DFT results

ordered TiGe1.5Si0.5F9 (space group P-1), start: r²SCAN by G0W0@r²SCAN => least direct gap by G0W0 from r2SCAN 7.88 eV, excess of the least direct gap over the band gap by G0W0 from r2SCAN 0.00 eV
Li7Zr2O9 (space group Cm) by G0W0@r²SCAN => least direct gap by G0W0 from r2SCAN 6.03 eV, excess of the least direct gap over the band gap by G0W0 from r2SCAN 0.34 eV
ordered K0.75Na0.25AgNO3F (space group P1) by G0W0@r²SCAN => least direct gap by G0W0 from r2SCAN 5.37 eV, excess of the least direct gap over the band gap by G0W0 from r2SCAN 0.20 eV
Sc3In3N2O2F20 (space group P-1), start: r²SCAN by G0W0@r²SCAN => least direct gap by G0W0 from r2SCAN 6.97 eV, excess of the least direct gap over the band gap by G0W0 from r2SCAN 0.00 eV
Ba6In4NHOF24 (space group P1), start: r²SCAN by G0W0@r²SCAN => least direct gap by G0W0 from r2SCAN 5.51 eV, excess of the least direct gap over the band gap by G0W0 from r2SCAN 0.11 eV
Cs8Pb3Sn2S4 (space group P1), start: r²SCAN by G0W0@r²SCAN => least direct gap by G0W0 from r2SCAN 1.97 eV, excess of the least direct gap over the band gap by G0W0 from r2SCAN 0.13 eV
ordered Cs0.5Li1.5TiF6 (space group P312), start: r²SCAN by G0W0@r²SCAN => least direct gap by G0W0 from r2SCAN 10.16 eV, excess of the least direct gap over the band gap by G0W0 from r2SCAN 0.00 eV
ordered Rb0.5Li0.5NO3 (space group P212121), start: r²SCAN by G0W0@r²SCAN => least direct gap by G0W0 from r2SCAN 8.14 eV, excess of the least direct gap over the band gap by G0W0 from r2SCAN 0.00 eV